Calculated properties

AlIn7Sb8 (space group F-43m)
functional: r²SCAN+rVV10
pressure dependence ∂νi/∂P of the highest-frequency vibration: 8.9 cm-1/GPa
−d ln ω_max/d ln V: 1.47
minimum phonon Gruneisen parameter with a low-frequency cutoff of 50 cm-1: 0.5
B0: 47 GPa

Nb3B4 (space group Immm)
functional: r²SCAN
pressure dependence ∂νi/∂P of the highest-frequency vibration: 4.3 cm-1/GPa
−d ln ω_max/d ln V: 1.65
minimum phonon Gruneisen parameter with a low-frequency cutoff of 50 cm-1: 1.25
B0: 283 GPa

ZnMn3C (space group Pm-3m)
functional: r²SCAN
pressure dependence ∂νi/∂P of the highest-frequency vibration: 6.6 cm-1/GPa
−d ln ω_max/d ln V: 1.19
minimum phonon Gruneisen parameter with a low-frequency cutoff of 50 cm-1: 0.17
B0: 119 GPa

y-yttrium pyrosilicate
functional: r²SCAN
pressure dependence ∂νi/∂P of the highest-frequency vibration: 7.2 cm-1/GPa
−d ln ω_max/d ln V: 0.83
minimum phonon Gruneisen parameter with a low-frequency cutoff of 50 cm-1: -1.9
B0: 126 GPa
expt.: Y2Si2O7 (γ, P21/c): bulk modulus = 112 GPa (ceramic)

Sr5Ir3O12 (space group P-62m)
functional: r²SCAN
pressure dependence ∂νi/∂P of the highest-frequency vibration: 3.6 cm-1/GPa
−d ln ω_max/d ln V: 0.67
minimum phonon Gruneisen parameter with a low-frequency cutoff of 50 cm-1: 0.4
B0: 123 GPa

lacunar spinel V4AlS8 (space group F-43m)
functional: r²SCAN
pressure dependence ∂νi/∂P of the highest-frequency vibration: 3.9 cm-1/GPa
−d ln ω_max/d ln V: 0.70
minimum phonon Gruneisen parameter with a low-frequency cutoff of 50 cm-1: 0.7
B0: 82 GPa

ZnMg3O4 (space group R-3m)
functional: r²SCAN
pressure dependence ∂νi/∂P of the highest-frequency vibration: 4.1 cm-1/GPa
−d ln ω_max/d ln V: 1.06
minimum phonon Gruneisen parameter with a low-frequency cutoff of 50 cm-1: 1.05
B0: 173 GPa

gamma′-trinickel aluminide
functional: r²SCAN
pressure dependence ∂νi/∂P of the highest-frequency vibration: 3.4 cm-1/GPa
−d ln ω_max/d ln V: 1.99
minimum phonon Gruneisen parameter with a low-frequency cutoff of 50 cm-1: 1.81
B0: 202 GPa
expt.: bulk modulus = 174 GPa